Task: estimate the LDA result for NbMoN₂ (P-3m1) (pressure: 10 GPa).
Answer: D(E) averaged from about 0.2 eV below to about 0.2 eV above E_F 0.339 states/eV per atom

Q: What does MACE-MPA-0 (machine-learned potential) give for TaCrC₂ (R-3m)?
A: The lowest zone-centre optic mode frequency (negative when imaginary) is 54.07 cm⁻¹.

Q: What does PBEsol give for CdZnSc₄O₈ (F-43m)?
A: The average electron effective mass is 0.38 m_0.

Task: estimate the HSE06@PBE result for GaBP₂ (R3m) (under biaxial strain of -2% in the (0001) plane).
Answer: computed E_g 0.8 eV